DFT results

P on the Si site at the (111) twin boundary in MnP-type NiSi, 2.63 solute atoms per nm² by r2SCAN → shortest P-Ni distance 2.20 Å, shortest P-Si distance 2.20 Å, Bader charge of the P solute -0.80 e, expansion normal to the boundary, relative to the clean one -0.02 Å